BiLi9Sb2(001) (Immm, No. 71), slab thickness = 20.8 Å
functional: PBEsol
ionization energy: 3.79 eV

Ba6Ni5O15 (R32, No. 155)
functional: CAM-B3LYP
calculated widest gap near the Fermi level: 5.591 eV
calculated gap between filled and empty levels: 5.591 eV
largest spin moment on one atom: 1.697 μB

Ga4MgO8Zn (R3m, No. 160)
functional: GW (G0W0 from HSE06)
calculated widest gap near the Fermi level: 4.943 eV
calculated gap between filled and empty levels: 4.943 eV
lab value: Zn0.5Mg0.5Ga2O4 (alloy, spinel, Fd-3m): band gap = 4.75 eV (single crystal)

As3SbTe6 (P2_1/m, No. 11), point defect Pb_As (site 1 of 3), substituted fraction x = 1/12
functional: r2SCAN+D3(BJ)
substitution energy: -0.27 eV

MnNi5, (10-10) film, about 7 Å thick ({11-20} on the underlying hexagonal axes), with Pt for the outermost Ni
functional: HSE06
calculated band gap: 0.00 eV

Co2FePt (P4/mmm, No. 123), point defect Pd_Co, substituted fraction x = 1/16
functional: vdW-DF-cx
density of states within about 0.4 eV of the Fermi level: 1.054 states/eV per atom
spin polarisation near the Fermi level: -35.31 %
net spin moment of the cell: 49.24 μB
largest spin moment on one atom: 2.820 μB

GaLaPt2(11-20) (P6_3/mmc, No. 194), slab thickness = 10.9 Å
functional: vdW-DF-C09
calculated band gap: 0.00 eV

Al2Ga2PSb3 (Cm, No. 8)
functional: HSE06
volume: 26.7 Å³/atom

CrPd14Te (P4/mmm), neutral Pd vacancy (site 2 of 5), 32-atom cell
functional: PBEsol
density of states within about 0.4 eV of the Fermi level: 1.253 states/eV per atom
spin polarisation near the Fermi level: 18.19 %
largest spin moment on one atom: 3.046 μB

Al7As5P2 (I-4m2, No. 119), point defect Be_Al (site 2 of 4), substituted fraction x = 1/14
functional: optB88-vdW
remark: doubtful: it includes the strain energy of another functional's geometry
substitution energy: 1.45 eV

Mg3Sc12Zr (P4/mmm, No. 123), point defect Hf_Sc (site 2 of 5), substituted fraction x = 1/24
functional: r²SCAN
lattice constant a: 4.600 Å
lattice constant c: 18.30 Å
mean distance from the doped site to its 12 nearest neighbours: 3.205 Å
change in volume per atom: -0.354 %

Cd2SeTe3Zn2 (P3m1, No. 156), point defect Sb_Te (site 2 of 3), substituted fraction x = 1/12
functional: r²SCAN
remark: doubtful: the moment doesn't fit the electron count, so bands are partly filled on this k-mesh
net spin moment of the cell: 0.556 μB
largest spin moment on one atom: 0.138 μB

TiMo3Si2C6 (P3m1), N substituting for C (site 5 of 6), 1 in 24
functional: HSE06
remark: doubtful: the cells may differ in a second way, such as a distortion that only some of them made, so their differences needn't come from the stated change
density of states within about 0.4 eV of the Fermi level: 0.282 states/eV per atom

GaZnZr4(101) (P4/mcc, No. 124), slab thickness = 4.1 Å
functional: PET-MAD-S 1.6 (machine-learned potential)
surface energy: 1.73 J/m2

MoCo2 (P63/mmc), (10-10) surface, 12.0 Å film
functional: PBEsol
work function: 4.51 eV

Cd6HgSe7 (R3m, No. 160), point defect v_Se[0] (site 1 of 7), 42-atom host supercell
functional: r²SCAN
calculated widest gap near the Fermi level: 0.866 eV
calculated gap between filled and empty levels: 0.866 eV

Al6CuPt2 (Immm, No. 71), point defect Al_Cu[0], 36-atom host supercell
functional: LDA
remark: doubtful
density of states within about 0.4 eV of the Fermi level: 0.382 states/eV per atom

B1 AsIn, point defect P_As, substituted fraction x = 1/16
functional: r2SCAN+D3(BJ)+SOC
substitution energy: 0.11 eV

Ca2Ir4ZnGa3 (P-4m2)
functional: LDA
density of states within about 0.4 eV of the Fermi level: 0.408 states/eV per atom

CHf3N2 (P-1, No. 2), point defect v_Hf[0] (site 1 of 4), 24-atom supercell, referenced to the pure elements
functional: PET-OMAD-S (machine-learned potential)
formation energy: 4.50 eV

TiO2-II (Pbcn), (110) surface, 7.0 Å film
functional: r2SCAN+rVV10
electron affinity: 4.54 eV
lab value: TiO2 (phase not stated): electron affinity = 4.8 eV (single crystal, (110) face, derived from measured work function minus bulk Fermi level depth, UPS and conductivity)

Al3GaO12Y4 (P-1, No. 2)
functional: HLE16
remark: doubtful
hole mass (harmonic mean over directions): 1.348 m_e

AlAs3In4P2(010) (Cm, No. 8), slab thickness = 8.4 Å
functional: HISS
ionization energy: 5.84 eV

InGa3P3As (Cm)
functional: r2SCAN+D4+SOC
calculated widest gap near the Fermi level: 1.430 eV
calculated gap between filled and empty levels: 1.430 eV

AsGa5Sb2Se3 (Pmm2, No. 25)
functional: r²SCAN
mean electron effective mass: 0.19 m_e

AgBaMg2Zn(100) (I4mm, No. 107), slab thickness = 6.8 Å
functional: HISS
remark: doubtful
density of states within about 0.2 eV of the Fermi level: 0.676 states/eV per atom

Ba2IP (R-3m, No. 166), point defect v_Ba[0], 28-atom supercell, referenced to the pure elements
functional: r²SCAN
formation energy: 4.87 eV

Ba3Cu2Si4(110) (C2/m, No. 12), slab thickness = 7.7 Å
functional: PBEsol
surface energy: 0.81 J/m2

IrNb, (001)-cut slab, thickness ≈ 10 Å, Hf substituted for the outermost Nb
functional: rMS-RPBEl
density of states within about 0.2 eV of the Fermi level: 0.700 states/eV per atom

Co2AgCu (R3m)
functional: vdW-DF-cx
remark: doubtful: it includes the strain energy of another functional's geometry
formation energy: 0.22 eV/atom

Pd2ScZn3 (P6/mmm, No. 191)
functional: HSEsol
density of states within about 0.4 eV of the Fermi level: 0.448 states/eV per atom
shear modulus (Hill average): 48.00 GPa
Young's modulus (Hill average): 128.0 GPa
elastic constant C11: 180.2 GPa
elastic constant C12: 96.37 GPa
elastic constant C13: 88.57 GPa

Hg4MgTe5 (Cm, No. 8), point defect Al_Hg (site 3 of 4), substituted fraction x = 1/12
functional: r²SCAN
remark: doubtful
substitution energy: -0.34 eV